{"formula": "wurtzite aluminium nitride", "sg": "P63mc, hexagonal", "case": "nickel on the aluminum site, charge +1, spin 1, about C3v symmetry, nucleus: Ni with 4 N at 1.89 to 1.93 Å, part of the defect and with the most spin", "xc": "DD-PBE0 on HSE06 geometries", "remark": "not checked against measurements; may be spin-contaminated", "nuclear quadrupole coupling constant e²qQ/h of ⁶¹Ni [MHz]": 30.5}
{"formula": "sapphire (aluminum(III) oxide)", "case": "nickel at an interstitial site, charge +1, spin 1/2, about Ci symmetry, nucleus: Ni with 6 O at 2.01 to 2.13 Å and 2 Al at 2.18 Å, part of the defect and with the most spin", "xc": "r2SCAN on HSE06 geometries", "remark": "not checked against measurements", "nuclear quadrupole coupling constant e²qQ/h of ⁶¹Ni [MHz]": -82.3}